First-principles data

- (010)-oriented monoclinic HfO₂ between (110)-oriented tungsten electrodes with an additional 5.6 oxygen atoms per square nanometre, Hf atom (bonded to 6 O at 2.06 to 2.25 Å and 1 H at 2.15 Å; bonded to the added H; 2.7 Å into the monoclinic HfO2(010) from the electrode's outer plane) at interstitial H (1.3 Å outside the electrode's outer plane) in a stack: LAK ΔSCF on r2SCAN geometries (remark: atoms' shifts narrowly missed their lab check; one small model of the interface; a final state screened by an electron from the metal, up to 1 eV under the poorly screened one; the oxide's binding energies are probably too high) difference of the Hf 4f binding energy from that of gaseous HfF4 (the solid's counted from the Fermi level, and the gas's from the vacuum level) -8.78 eV
- amorphous HfO₂ sandwiched between TiN(111) electrodes with 5.2 additional O atoms/nm², Hf atom (bonded to 6 O at 2.08 to 2.22 Å; 2.9 Å into the amorphous HfO2 from the electrode's outer plane) in a stack: PBEsol ΔSCF on r2SCAN geometries (remark: atoms' shifts narrowly missed their lab check; one small model of the interface; the stack has a lower, rebuilt form; a final state screened by an electron from the metal, up to 1 eV under the poorly screened one; the oxide's binding energies are probably too high) difference of the Hf 4f binding energy from that of gaseous HfF4 (the solid's counted from the Fermi level, and the gas's from the vacuum level) -8.23 eV
- HfO2/SiO2 on Si0.5Ge0.5(001) strained to Si, mean line of the regular Hf atoms inside the amorphous HfO2 in a stack: HSE06 ΔSCF (remark: one small model of the interface; the alloy is an ordered stand-in) difference of the Hf 4f binding energy from that of gaseous HfF4 (the solid's counted from the valence band maximum of Si0.5Ge0.5, and the gas's from the vacuum level) -7.80 eV
- monoclinic HfO2(010) between Mo(110) electrodes with 5.6 more O per nm², Hf atom (bonded to 6 O at 2.02 to 2.21 Å and 1 H at 2.15 Å; bonded to the added H; 3.2 Å into the monoclinic HfO2(010) from the electrode's outer plane) at H on O's site (1.8 Å into the monoclinic HfO2(010) from the electrode's outer plane) in a stack: PBEsol ΔSCF on r2SCAN geometries (remark: atoms' shifts narrowly missed their lab check; one small model of the interface; a final state screened by an electron from the metal, up to 1 eV under the poorly screened one; the oxide's binding energies are probably too high) difference of the Hf 4f binding energy from that of gaseous HfF4 (the solid's counted from the Fermi level, and the gas's from the vacuum level) -8.71 eV
- TaN(001)/m-HfO₂(001)/TaN(001) stack, Hf atom (bonded to 5 O at 1.99 to 2.25 Å and 1 Cl at 2.52 Å; bonded to the added Cl; 3.5 Å into the monoclinic HfO2(001) from the electrode's outer plane) at Cl on O's site (2.2 Å into the monoclinic HfO2(001) from the electrode's outer plane) in a stack: LAK ΔSCF on r2SCAN geometries (remark: atoms' shifts narrowly missed their lab check; one small model of the interface; the stack has a lower, rebuilt form; a final state screened by an electron from the metal, up to 1 eV under the poorly screened one; the oxide's binding energies are probably too high) difference of the Hf 4f binding energy from that of gaseous HfF4 (the solid's counted from the Fermi level, and the gas's from the vacuum level) -8.27 eV